Computed values

Formula	Space group	Functional	Result
tetragonal InGaAsP	P-4m2, No. 115	HSE06	unit-cell edge length a 4.084 Å; lattice parameter c 11.63 Å; volumetric mass density 4.972 g cm⁻³; mean NN distance 2.479 Å; shortest center-to-vertex distance in the P coordination polyhedron 2.416 Å; distance from phosphorus to the furthest atom in its first coordination sphere 2.546 Å
hexagonal Ca2LaSi6	P6/mmm, No. 191	PBEsol	unit-cell edge length a 7.095 Å; lattice parameter c 4.181 Å; volumetric mass density 3.532 g cm⁻³; mean NN distance 2.615 Å
monoclinic Cu3AgIn	Cm, No. 8	r2SCAN	unit-cell edge length a 8.066 Å; lattice parameter b 4.097 Å; lattice parameter c 5.625 Å; volumetric mass density 9.429 g cm⁻³; mean NN distance 2.587 Å; interaxial angle β in the conventional cell 128.5 deg
orthorhombic Ca3CdO4	Pmmm, No. 47	r2SCAN	unit-cell edge length a 3.381 Å; lattice parameter b 4.774 Å; lattice parameter c 6.715 Å; volumetric mass density 4.545 g cm⁻³; mean NN distance 2.375 Å; shortest center-to-vertex distance in the O coordination polyhedron 2.366 Å